Computed values

Sc2O2Se (P-3m1), -3% uniaxial strain along [0001], other dimensions held / LC-ωPBE / calculated Eg: 7.33 eV